Calculated properties

Task: estimate the r²SCAN result for a defect pair of substitutional Cl on the C site and a Si monovacancy in 4H-silicon carbide [P6₃mc] (at the h site of C and the k site of Si, spin moment 2 μB in charge state +1 and 1 μB in charge state 0) (remark: the spin is unsure; such energies were too low in their lab check).
Answer: photon energy of vertical emission on electron capture at charge +1, if radiative 1.19 eV, vertical optical transition energy for electron ionization at q = 0 1.74 eV, vertical luminescence energy for valence-band hole capture, initial defect charge 0 0.86 eV and E_opt (vertical), hole photoionization to the valence band from charge +1 1.42 eV

Task: estimate the DD-r2SCAN result for substitutional Hg on the Mg site in rock-salt magnesia (spin state with total moment 0 μB for defect charge 0 and 1 μB for defect charge -1) (remark: such values missed their lab check).
Answer: photon energy of vertical emission on electron capture at charge 0, if radiative 0.43 eV, vertical optical transition energy for electron ionization at q = -1 3.11 eV, vertical luminescence energy for valence-band hole capture, initial defect charge -1 5.51 eV and E_opt (vertical), hole photoionization to the valence band from charge 0 8.19 eV

Task: estimate the DD-r2SCAN result for substitutional Cu on the Al site in alpha-aluminum oxide [R3̄c] (spin state with total moment 2 μB for defect charge 0 and 1 μB for defect charge -1) (remark: such values missed their lab check).
Answer: photon energy of vertical emission on electron capture at charge 0, if radiative 5.45 eV, vertical optical transition energy for electron ionization at q = -1 8.03 eV, vertical luminescence energy for valence-band hole capture, initial defect charge -1 2.12 eV and E_opt (vertical), hole photoionization to the valence band from charge 0 4.70 eV

Task: estimate the r²SCAN result for substitutional In on the Hf site in ferroelectric orthorhombic hafnia (spin state with total moment 2 μB for defect charge +1 and 1 μB for defect charge 0) (remark: the same atoms are lower as another defect; one charge would lose its carrier to a band; such energies were too low in their lab check).
Answer: photon energy of vertical emission on electron capture at charge +1, if radiative 4.26 eV and E_opt (vertical), hole photoionization to the valence band from charge +1 0.68 eV

Q: What does HSE06 give for a defect pair of substitutional Hf on the Si site and a N monovacancy in beta-silicon nitride [P6₃/m] (nitrogen site having 3 silicon neighbours, mean distance 1.73 Å, excess of spin-up over spin-down worth 1 μB at charge 0 and 0 μB at charge -1) (remark: such energies were too low in their lab check)?
A: The photon energy of vertical emission on electron capture at charge 0, if radiative is 2.08 eV, the vertical optical transition energy for electron ionization at q = -1 is 3.59 eV, the vertical luminescence energy for valence-band hole capture, initial defect charge -1 is 2.17 eV and the E_opt (vertical), hole photoionization to the valence band from charge 0 is 3.68 eV.

Q: What does r²SCAN give for a defect pair of substitutional N on the O site and an O monovacancy in β-gallium(III) oxide [C2/m] (4-fold Ga-coordinated O site (mean distance 2.01 Å) and 3-fold Ga-coordinated O site (mean distance 1.87 Å), total magnetic moment 1 μB for q = 0 and 0 μB for q = -1, metastable configuration for q = 0) (remark: one charge is never the lowest (negative U); the host also self-traps holes; such energies were too low in their lab check)?
A: The vertical luminescence energy for valence-band hole capture, initial defect charge -1 is 0.41 eV and the E_opt (vertical), hole photoionization to the valence band from charge 0 is 2.69 eV.

Q: What does DD-r2SCAN give for a defect pair of substitutional Ga on the Al site and a N monovacancy in wurtzite aluminum nitride (spin state with total moment 1 μB for defect charge +2 and 0 μB for defect charge +1) (remark: such values missed their lab check)?
A: The photon energy of vertical emission on electron capture at charge +2, if radiative is 3.98 eV, the vertical optical transition energy for electron ionization at q = +1 is 6.35 eV, the vertical luminescence energy for valence-band hole capture, initial defect charge +1 is 0.30 eV and the E_opt (vertical), hole photoionization to the valence band from charge +2 is 2.67 eV.

Task: estimate the HSE06 result for Mn on Ga's site next to Sn on Ga's site in wurtzite GaN [P63mc] (net spin 4 μB at charge +1 and 5 μB at charge 0) (remark: such energies were too low in their lab check).
Answer: photon energy of vertical emission on electron capture at charge +1, if radiative 1.26 eV, vertical optical transition energy for electron ionization at q = 0 2.64 eV, vertical luminescence energy for valence-band hole capture, initial defect charge 0 0.57 eV and E_opt (vertical), hole photoionization to the valence band from charge +1 1.95 eV

Q: What does HISS give for a defect pair of substitutional Te on the As site and a Ga monovacancy in cubic gallium(III) arsenide (spin state with total moment 2 μB for defect charge 0 and 1 μB for defect charge -1) (remark: such values missed their lab check)?
A: The photon energy of vertical emission on electron capture at charge 0, if radiative is 1.02 eV, the vertical optical transition energy for electron ionization at q = -1 is 1.46 eV, the vertical luminescence energy for valence-band hole capture, initial defect charge -1 is 0.25 eV and the E_opt (vertical), hole photoionization to the valence band from charge 0 is 0.69 eV.

Q: What does HSE06 give for substitutional Cl on the O site in monoclinic zirconium dioxide [P2₁/c] (on O bonded to 3 Zr at 2.09 Å on average, magnetization 0 μB per cell at charge +3 and 1 μB per cell at charge +2, not the lowest-energy form at charge +2) (remark: it has rearranged away from the named sites; the same atoms are lower as another defect; one charge is never the lowest (negative U); such energies were too low in their lab check)?
A: The photon energy of vertical emission on electron capture at charge +3, if radiative is 0.98 eV.

Task: estimate the HISS result for a vacancy of O next to interstitial H in HfZrO4 [Pc] (on the O site with 1 Hf + 2 Zr neighbours at a mean 2.11 Å, net spin 0 μB at charge -1 and 1 μB at charge -2, in a metastable form at charge -1) (remark: the host also self-traps holes; such values missed their lab check).
Answer: vertical luminescence energy for valence-band hole capture, initial defect charge -2 4.73 eV

Task: estimate the r²SCAN result for a defect pair of substitutional Bi and substitutional Se in silicon-I (spin state with total moment 0 μB for defect charge +1 and 1 μB for defect charge 0) (remark: it has rearranged away from the named sites; such energies were too low in their lab check).
Answer: photon energy of vertical emission on electron capture at charge +1, if radiative 0.08 eV, vertical optical transition energy for electron ionization at q = 0 0.16 eV, vertical luminescence energy for valence-band hole capture, initial defect charge 0 0.62 eV and E_opt (vertical), hole photoionization to the valence band from charge +1 0.70 eV

Task: estimate the DD-r2SCAN result for substitutional vanadium on the La site in hexagonal lanthana [P3̄m1] (spin state with total moment 0 μB for defect charge +2 and 1 μB for defect charge +1) (remark: the host also self-traps holes; such values missed their lab check).
Answer: vertical luminescence energy for valence-band hole capture, initial defect charge +1 1.35 eV and E_opt (vertical), hole photoionization to the valence band from charge +2 4.23 eV

Task: estimate the DD-r2SCAN result for a defect pair of substitutional N on the O site and an O monovacancy in bixbyite indium(III) oxide (M_tot = 1 μ_B at q = +2, M_tot = 0 μ_B at q = +1, metastable state at q = +1) (remark: one charge is never the lowest (negative U); the host also self-traps holes; such values missed their lab check).
Answer: vertical luminescence energy for valence-band hole capture, initial defect charge +1 0.77 eV and E_opt (vertical), hole photoionization to the valence band from charge +2 2.90 eV